DFT results

Within r2SCAN+rVV10, Ir(111)-supported Co4 cluster (lowest-lying isomer found, unreacted with the support) (remark: this method missed its lab check; the reference is hcp Co, though this method puts fcc lower) is found to have an energy per atom above the bulk-metal reference of 0.56 eV.

Within LAK on r2SCAN geometries, an O atom (bonded to 2 Ga and 1 Zn; 3.98 Å from the defect) at interstitial H (charge -1; as a hydroxyl; nearest metals Ga at 2.2 Å, Ga at 2.3 Å, Ga at 2.6 Å, Zn at 2.7 Å and Ga at 2.8 Å) in a-InGaZnO4 (cooling rate 270 K/ps) (remark: such values missed their lab check; a learned potential made the glass; metals trap two of the electrons, and in HSE06 such forms are almost never as stable as charge +1; includes a lasting rearrangement of the glass) is found to have a ¹⁷O quadrupole coupling constant (C_Q) of 4.64 MHz.

The reaction [C8H17S]* + Mo(CO)6 → [C8H17S]Mo(CO)5* + CO at a full inhibitor layer of 1-octanethiol (bound by OctSH + OH* → C8H17S* + H2O; 4.5 per nm²) on amorphous Al2O3 with 7.2 OH per 100 Å² of surface (1.11 nm² supercell) was studied in rev-vdW-DF2//r2SCAN+rVV10 (remark: not checked against measurements; one patch of a glass that a learned potential made; the slab has a lower form), where its E(adsorbed products) − E(separated reactants) equals 2.41 eV.

The etch step F2(g) → F (on a further Si) + F (on its neighbour Si and a further Si), with the surface's Si-Si parted (the first reaction of F2 near the Si-Si back bond of (*Si)3SiF) on F-terminated Si(111) with one F per top-layer Si atom (1.15 nm² surface cell) was studied in rev-vdW-DF2//r2SCAN+rVV10 (remark: not checked against measurements), where its adsorption energy of the reactant in the initial state, negative when bound equals -0.07 eV and its reaction energy from the separated reactants to the product equals -5.35 eV.

Within r2SCAN+rVV10, the reaction La* + 3 F* + 2 SiBr4(g) → La vacancy + LaFBr2(g) + 2 SiFBr3(g) at a top La atom (originally bonded to 9 F) on LaF3(0001) surface (1.33 nm² surface cell) (remark: this method missed its lab check on which materials etch) is found to have an overall reaction energy per removed atom of 5.12 eV.

Within LAK on r2SCAN geometries, an O atom (bonded to 3 In; 3.04 Å from the defect) at an O vacancy holding one H (charge +1; as H on metal; the missing O was bonded to 3 In; nearest metals In at 1.9 Å, In at 2.3 Å, In at 2.4 Å, In at 3.4 Å and In at 4.0 Å) in amorphous-phase In2O3 (remark: such values missed their lab check; a learned potential made the glass) is found to have a ¹⁷O quadrupole coupling constant (C_Q) of 4.23 MHz.

Within r2SCAN, a Cu dopant on a Ga site (CuGa) in hexagonal gallium(III) nitride (lowest-energy configuration for each charge state) (remark: not checked against measurements) is found to have a relaxation volume in charge state 0 of 0.2 Å3, a strain derivative of the formation energy in charge state 0 under tensile biaxial strain in the (001) plane of -30 meV/%, a minimum ∂E_form/∂ε over orientations, uniaxial tension along [100] with lateral relaxation, charge state 0 of -47 meV/% and a strain derivative of the defect formation energy for uniaxial stress along [100] (tensile strain positive), charge state 0, maximum over defect orientations of 8 meV/%.

gaseous Ru(allyl)I(CO)2⁺ (doublet, cation of: (allyl)dicarbonyliodoruthenium) was studied in ωB97X-D3(BJ), where its shortest distance from the central ruthenium atom to a ligand carbon atom equals 1.828 Å, its longest Ru–C distance from the central atom to a ligand equals 2.213 Å, its distance between Ru and I equals 2.516 Å, its C–Ru–C interatomic angle equals 90 °, its smallest angle subtended at ruthenium by its carbon and iodine neighbours equals 95 ° and its max. bond angle C-Ru-I equals 103 °.